Computed values

| Compound | System | Theory | Remark | Result |
|---|---|---|---|---|
| NiGa/Ge (100) interface | - | r2SCAN with HSE06 band edges | this method failed its lab check | Φ$_{Bn}$ 0.60 eV; Φ$_{Bp}$ 0.05 eV |
| Nb$_3$Ga$_2$/CdTe (110) interface | - | r2SCAN with HSE06 band edges | this method failed its lab check | Φ$_{Bn}$ -0.07 eV; Φ$_{Bp}$ 1.31 eV |
| Sc/BP (110) interface | - | r2SCAN with HSE06 band edges | this method failed a lab check: a barrier's change between two contacts on one III–V crystal; this method failed a lab check: a barrier's change between two nitrides or other such compounds on Si or Ge | Φ$_{Bn}$ 1.27 eV; Φ$_{Bp}$ 0.67 eV |
| PdSi/InAs (100) interface | - | r2SCAN with HSE06 band edges | this method failed a lab check: a barrier's change between two contacts on one III–V crystal; this method failed a lab check: a barrier's change between two nitrides or other such compounds on Si or Ge | Φ$_{Bn}$ -0.39 eV; Φ$_{Bp}$ 0.63 eV |
| Nb$_3$Ir/c-BN (001) interface | - | r2SCAN with HSE06 band edges | this method failed its lab check | Φ$_{Bn}$ 3.44 eV; Φ$_{Bp}$ 2.35 eV |
| interfacial Zr_Ni in NiSi(010)/Si(001) | impurity sheet density 1.69×10¹⁴ cm⁻² | r2SCAN | another sort of site lies lower; a nearly equal site gives another shift; a lone dopant may differ; an idealized interface; this method failed its lab check | Schottky barrier height for electrons, φ$_{Bn}$ 0.59 eV; Schottky barrier height to p-type material, φ$_{Bp}$ 0.19 eV |
| Pm$\bar{3}$m ThTe (100)/I4$_1$/amd TiO$_2$ (112) | - | r2SCAN+rVV10 with HSE06 band edges | this method failed a lab check: a barrier's change between two metals on one substrate | Φ$_{Bn}$ 0.10 eV; Φ$_{Bp}$ 3.49 eV |
| LaRu$_2$/Si (111) interface | - | r2SCAN with HSE06 band edges | this method failed its lab check | Φ$_{Bn}$ 0.56 eV; Φ$_{Bp}$ 0.56 eV |